Simulation summary

Al2Se5 (C2/m)
functional: HSE06+D3(BJ)
frequency of the lowest Γ-point optical mode (negative values denote imaginary frequencies): -97.91 1/cm

LiBaGaSb₂ (I4̄m2)
functional: DFT (r2SCAN)
V/N: 28.1 Å^3/atom